cubic Hf2NiAg (#225) / OFR2 / formation energy per atom: -0.1 eV/atom
tetragonal MgNbRh2 (#123) / r²SCAN / mean atomic volume: 15 A^3/atom
Y3PtZn2 (P-3m1) / r²SCAN / mean atomic volume: 22 A^3/atom
hexagonal Hf6PtAl2 (#189), -3% biaxial strain in the (11-20) plane, other dimensions held / HISS / theoretical energy gap: 0.0 eV